{"compound": "MgAuSb", "system": "(110) thin film, about 11 Å thick, orientation given in the ordered crystal's axes, with tin in place of the outermost magnesium", "method": "HSE06", "theoretical band gap [eV]": 0.00}
{"compound": "Ga5Ge", "space_group": "Cmmm", "system": "(0 1 0) surface plane, 11.9-Å-thick slab", "method": "HISS", "theoretical band gap [eV]": 0.00}
{"compound": "Nb3Ge2", "space_group": "P4/mbm", "system": "(1 0 0) surface plane, 3.4-Å-thick slab", "method": "r2SCAN", "theoretical band gap [eV]": 0.00}
{"compound": "ThZn4", "space_group": "I4/mmm", "method": "HSE06", "theoretical band gap [eV]": 0.00}
{"compound": "CaPtP", "space_group": "P-6m2", "method": "optB86b-vdW", "theoretical band gap [eV]": 0.00}
{"compound": "La3CuO6", "system": "(110) thin film, about 10 Å thick, orientation given in the ordered crystal's axes, with selenium in place of the outermost oxygen", "method": "r2SCAN", "theoretical band gap [eV]": 0.43}
{"compound": "ordered Mg0.25Cd0.75Se0.25Te0.75", "space_group": "P3m1", "method": "PBEsol", "theoretical band gap [eV]": 0.54}
{"compound": "WIrRh", "space_group": "P21/m", "system": "(010) surface, 4.3 Å film", "method": "HISS", "theoretical band gap [eV]": 0.00}
{"compound": "Mo4WAl", "space_group": "C2/m", "method": "HSE12s", "theoretical band gap [eV]": 0.00}
{"compound": "LiScIrSb", "space_group": "F-43m", "method": "HISS", "theoretical band gap [eV]": 1.57}
{"compound": "MgHg2Te3", "space_group": "Imm2", "system": "(1 0 0) surface plane, 9.2-Å-thick slab", "method": "HSE06", "theoretical band gap [eV]": 1.84}
{"compound": "ordered In0.6Al0.4Sb", "space_group": "R3m", "system": "(11-20) surface plane, 9.0-Å-thick slab", "method": "HSE06", "theoretical band gap [eV]": 1.33}
{"compound": "La2CdAs4", "space_group": "P-4m2", "method": "PBEsol", "theoretical band gap [eV]": 0.00}
{"compound": "MgZrO3", "space_group": "R-3", "system": "(0001) surface plane, 9.4-Å-thick slab", "method": "HSE06", "theoretical band gap [eV]": 5.76}
{"compound": "VS2", "space_group": "R3m", "method": "PBEsol+DMFT", "theoretical band gap [eV]": 0.00}
{"compound": "PtNi3", "space_group": "C2/m", "system": "(010) surface, 3.9 Å film", "method": "HSE06", "theoretical band gap [eV]": 0.00}